At the r²SCAN level, the (100) surface of NdAu₂Si₂ in I4/mmm (4.3 Å film) (remark: not the ground state; doubtful: it includes the strain energy of another functional's geometry) shows a surface energy γ of 1.16 J m-2.
At the GGA-PBEsol level, the (001) surface of Ta₂CrSi₆ in C222 (19.4 Å film) (remark: doubtful) shows a surface energy γ of 2.43 J m-2.
At the GGA-PBEsol level, the (010) surface of ordered Ge₀.₅Si₀.₅O₂ in Cmmm (15.3 Å film) shows a surface energy γ of 1.19 J m-2.
At the GGA-PBE level, the (100) surface of orthorhombic PtSi in Pnma (5.6 Å film) (remark: doubtful: it includes the strain energy of another functional's geometry) shows a surface energy γ of 1.48 J m-2.
At the GGA-PBEsol level, the (110) surface of CdO in F4̄3m (5.4 Å film) shows a surface energy γ of 0.85 J m-2. Experiment gives CdO (Fm-3m) a mean surface energy of 0.5 J/m² (rough surface enthalpy from heat of dissolution of powder, heat of solution calorimetry).
According to r²SCAN, the (001) surface of ullmannite-type PdSbS (6.3 Å film) (remark: doubtful: it includes the strain energy of another functional's geometry) has a surface energy γ of 0.54 J m-2.
At the optB88-vdW level, the (001) surface of Ca₂CuO₃ in Immm (6.0 Å film) shows a surface energy γ of 1.09 J m-2.
At the GGA-PBE level, the (112̄0) surface of MoTiC₂ in P6̄m2 (3.6 Å film) (remark: doubtful: it includes the strain energy of another functional's geometry) shows a surface energy γ of 2.00 J m-2.
At the PET-MAD-S 1.6+D3(BJ) (machine-learned potential) level, the (11-20) surface of Ga2PAs in P3m1 (5.9 Å film) shows a surface energy γ of 0.87 J m-2.
According to GGA-PBEsol, the (101̄0) surface of ordered Sc₀.₅In₀.₅N in R3̄m (3.8 Å film) has a surface energy γ of 1.77 J m-2.
At the PET-MAD-S 1.6 (machine-learned potential) level, the (010) surface of HfO₂ in P2₁2₁2 (7.7 Å film) shows a surface energy γ of 2.90 J m-2.
At the r²SCAN level, the (112̄0) surface of AlB2-type ZrB₂ (4.7 Å film) shows a surface energy γ of 3.40 J m-2.
According to GGA-PBE, the (112̄0) surface of ZnSiSe₃ in R3c (9.7 Å film) (remark: doubtful: the cells may differ in a second way, such as a distortion that only some of them made, so their differences needn't come from the stated change) has a surface energy γ of -0.53 J m-2.
At the SevenNet-l3i5 (machine-learned potential) level, the (101) surface of Ni₂TlS₂ in I4/mmm (3.6 Å film) shows a surface energy γ of 0.26 J m-2.
At the GGA-PBE level, the (110) surface of B2 KI (9.2 Å film) shows a surface energy γ of 0.12 J m-2. In the lab, KI (Fm-3m) shows a surface energy of 0.139 J/m² ((001) face, extrapolated to 0 K, cleavage or contact angle).
At the vdW-DF2 level, the (010) surface of MoP2 in Cmc21 (5.6 Å film) (remark: doubtful: it includes the strain energy of another functional's geometry) shows a surface energy γ of 0.95 J m-2.
According to GGA-PBEsol, the (001) surface of HfVO₄ in P2₁/c (15.3 Å film) has a surface energy γ of 1.08 J m-2.
At the MACE-MPA-0 (machine-learned potential) level, the (112̄0) surface of PbSbAsO₆ in P312 (7.7 Å film) shows a surface energy γ of 0.75 J m-2.
At the GGA-PBEsol level, the (001) surface of ReSTe in F-43m (10.0 Å film) shows a surface energy γ of 0.66 J m-2.
According to PET-OMat-S (machine-learned potential), the (110) surface of NbMnN in I41md (6.0 Å film) has a surface energy γ of 1.68 J m-2.
At the GGA-PBEsol level, the (101) surface of tetragonal BaNi₂As₂ (3.8 Å film) shows a surface energy γ of 0.78 J m-2.
According to GGA-PBEsol, the (101̄0) surface of LaPd₂Zn in P6₃/mmc (11.4 Å film) has a surface energy γ of 1.59 J m-2.
According to GGA-PBE, the (112̄0) surface of ordered MgS₀.₅Se₀.₅ in P3m1 (6.2 Å film) has a surface energy γ of 0.48 J m-2.
According to LDA, the (112̄0) surface of LiSbTe₂ in R3̄m (8.5 Å film) (remark: doubtful: it includes the strain energy of another functional's geometry) has a surface energy γ of 0.40 J m-2.